Formula	Symmetry	Method	ħω_p [eV]	Root mean square (RMS) electron velocity on the Fermi surface [×10⁵ m/s]	ρ0λ product [×10⁻¹⁶ Ω m²]	ħω_p,min [eV]	max. plasma freq. [eV]	ρλ product along the best axis [×10⁻¹⁶ Ω m²]
FeNi3Al4	P4/mmm	r²SCAN	4.55	4.85	12.2	4.40	4.63	11.8
hexagonal BiC2Sc4Si	P-6m2, no. 187	r²SCAN	4.68	6.74	19.0	1.20	5.66	13.1